Ba3In2N4 in C2/c, compare: mixture / RPBE / V0 (RPBE) 21.39 Å3/atom / RPBE formation energy -0.101 eV per atom
monoclinic SbO(AsO4) in C2/c, No. 15, (110) face / HSE06, as a correction to r2SCAN+rVV10 / IP (HSE06) 11.63 eV
(001) tetragonal Ru-Pt-Zn compound Ru2PtZn6 surface in I4/mmm, No. 139 / DFT (r2SCAN) / vacuum work function 3.96 eV
monoclinic niobium molybdenum oxide (Nb4MoO13) in Pm, No. 6, interstitial helium atom / DFT (r2SCAN) / binding energy of an extra helium atom to the host lattice -0.10 eV / change in cell volume induced by one extra helium atom 0.7 Å3 / change in total magnetic moment of the cell on adding one He atom 0.00 μ_B